Calculated properties

When Zr$_6$FeCd$_5$ in Immm, #71 (at 2 GPa) is calculated with HSE06, the density of states within about 0.4 eV of the Fermi energy is 0.401 states/eV per atom.

We ran PBEsol on Zr$_4$Cu$_3$Ni$_5$Sn$_4$ in P$\bar{4}$3m, #215 (on the lattice of Zr4Ni5Ag3Sn4) and found that its density of states within about 0.4 eV of the Fermi energy is 0.382 states/eV per atom.

We ran r2SCAN on CoPt$_2$Ni$_8$ in C2/m, #12 (+1% biaxial strain in the (010) plane, other dimensions held) and found that its density of states within about 0.4 eV of the Fermi energy is 1.084 states/eV per atom, its spin polarisation in the vicinity of the Fermi level is -70.86 % and its maximum spin magnetic moment on a single atom is 2.056 μB.

We ran BEEF-vdW on TiPtSe$_4$ in P$\bar{3}$m1, #164 and found that its density of states within about 0.4 eV of the Fermi energy is 0.335 states/eV per atom.

We ran MS-PBEl on Y$_3$As$_2$Bi in P$\bar{3}$m1, #164 (P-3m1 order with 33% unlike pairs) and found that its density of states within about 0.4 eV of the Fermi energy is 0.189 states/eV per atom.

We ran r²SCAN+D3(BJ)-ATM on Pd$_4$In$_3$ in R$\bar{3}$, #148 and found that its density of states within about 0.4 eV of the Fermi energy is 0.345 states/eV per atom.

We ran r2SCAN on Ca$_2$GaTe$_4$ in P2$_1$/m, #11 and found that its density of states within about 0.4 eV of the Fermi energy is 0.082 states/eV per atom.

We ran r²SCAN+D3(BJ) on ZrNbSn$_2$Se$_8$ in Pm, #6 (on the lattice of ZrNbSn2S8) and found that its density of states within about 0.4 eV of the Fermi energy is 0.249 states/eV per atom.

When MgScCuZn in F$\bar{4}$3m, #216 is calculated with SCAN, the density of states within about 0.4 eV of the Fermi energy is 0.500 states/eV per atom.

We ran PBEsol on CsCrS$_2$ in Immm, #71 (spins alternating (100) planes) and found that its density of states within about 0.4 eV of the Fermi energy is 0.734 states/eV per atom, its maximum spin magnetic moment on a single atom is 1.080 μB and its ΔE vs. ferromagnetic start is -20.36 meV per Cr atom.

We ran PBEsol on Ru3Ir2PdNi6 in Pmm2 and found that its density of states within about 0.4 eV of the Fermi energy is 1.565 states/eV per atom.

When Nb$_4$Mn$_4$Ni$_4$Al$_3$Ga in P$\bar{4}$3m, #215 is calculated with TM (remark: doubtful: the cell isn't fully relaxed), the density of states within about 0.4 eV of the Fermi energy is 0.792 states/eV per atom.

When IrTl$_2$PO$_8$ in Cmmm, #65 is calculated with r²SCAN+SOC, the density of states within about 0.4 eV of the Fermi energy is 0.166 states/eV per atom, the maximum spin magnetic moment on a single atom is 0.793 μB and the maximum absolute site-resolved orbital moment m$_{orb}$ is 0.032 μB.

We ran rSCAN on MgMoN$_2$ in P$\bar{6}$m2, #187 and found that its density of states within about 0.4 eV of the Fermi energy is 0.371 states/eV per atom.

When C1 Mn2 in No. 12 (parallel spin configuration) is calculated with WC, the density of states within about 0.4 eV of the Fermi energy is 1.031 states/eV per atom, the spin polarisation in the vicinity of the Fermi level is 40.50 % and the maximum spin magnetic moment on a single atom is 1.761 μB.

When Mn$_3$Fe$_6$Ni$_4$Pt$_2$ in P$\bar{1}$, #2 is calculated with r2SCAN, the density of states within about 0.4 eV of the Fermi energy is 0.675 states/eV per atom, the spin polarisation in the vicinity of the Fermi level is -50.24 % and the maximum spin magnetic moment on a single atom is 3.473 μB.

When MgLu$_2$B$_6$ in P6/mmm, #191 (P6/mmm order with 33% unlike pairs) is calculated with r²SCAN+SOC, the density of states within about 0.4 eV of the Fermi energy is 0.192 states/eV per atom.

When Y2CoWO6 in R-3 (spins alternating (0001) planes) is calculated with PBEsol, the density of states within about 0.4 eV of the Fermi energy is 0.402 states/eV per atom, the spin polarisation in the vicinity of the Fermi level is 40.55 %, the maximum spin magnetic moment on a single atom is 1.891 μB and the energy relative to the ferromagnetically initialized state is -19.54 meV per Co atom.

We ran PBEsol on La8IrRuZn6 in Cmmm (at 1 GPa) and found that its density of states within about 0.4 eV of the Fermi energy is 0.777 states/eV per atom.

We ran rSCAN on TaWCo4 in P-3m1 and found that its density of states within about 0.4 eV of the Fermi energy is 1.413 states/eV per atom.

We ran PBEsol on SnCd₂STeSe in Cmcm and found that its density of states within about 0.4 eV of the Fermi energy is 0.222 states/eV per atom.

We ran BLYP on V$_{10}$Fe in C2/m, #12 and found that its density of states within about 0.4 eV of the Fermi energy is 1.313 states/eV per atom.

We ran r2SCAN on Ti$_3$IrNi$_3$Si$_5$ in R3m, #160 (+2% biaxial strain in the (0001) plane, other dimensions held) and found that its density of states within about 0.4 eV of the Fermi energy is 0.433 states/eV per atom, its E(ε) − E(0) is 12.31 meV per atom and its mean in-plane stress σ$_∥$ (positive = tensile) is 6.762 GPa.

When La$_2$NiAlO$_6$ in R$\bar{3}$, #148 (no spin) is calculated with PBEsol, the density of states within about 0.4 eV of the Fermi energy is 0.351 states/eV per atom and the energy with respect to the ferromagnetically initialized state is 86.46 meV per Ni atom.

We ran LDA on BaGaP2O8 in C2/m and found that its density of states within about 0.4 eV of the Fermi energy is 0.680 states/eV per atom.

When CuInSnO4 in Imma is calculated with r2SCAN, the density of states within about 0.4 eV of the Fermi energy is 0.839 states/eV per atom.

When Lu$_2$Br$_5$ in P2$_1$/m, #11 (-1.5% uniaxial strain along [010]) is calculated with HISS (remark: doubtful: the average over energy may be far from the value at the Fermi level itself, and can even change the other way), the density of states within about 0.4 eV of the Fermi energy is 0.344 states/eV per atom.

We ran PBEsol on Ca$_2$Ru$_3$O$_8$ in C2/m, #12 and found that its density of states within about 0.4 eV of the Fermi energy is 0.624 states/eV per atom, its spin polarisation in the vicinity of the Fermi level is -13.60 %, its G$_{VRH}$ is 50.60 GPa, its VRH Young's modulus is 136.2 GPa, its maximum spin magnetic moment on a single atom is 0.329 μB and its Poisson's ratio (Voigt–Reuss–Hill average) is 0.345.

We ran vdW-DF-C09 on NiSi$_2$ in Pnnm, #58 and found that its density of states within about 0.4 eV of the Fermi energy is 0.320 states/eV per atom.

We ran LDA on Sr$_6$CTeCl$_6$ in P4/mmm, #123 (on the lattice of Ca6CTeCl6) and found that its density of states within about 0.4 eV of the Fermi energy is 0.250 states/eV per atom.

We ran HSE06 on W in I4/mmm, #139 and found that its density of states within about 0.4 eV of the Fermi energy is 0.495 states/eV per atom.

When TaSn$_3$S$_8$ in P$\bar{3}$m1, #164 (-0.5% biaxial strain in the (0001) plane) is calculated with OFR2, the density of states within about 0.4 eV of the Fermi energy is 0.175 states/eV per atom.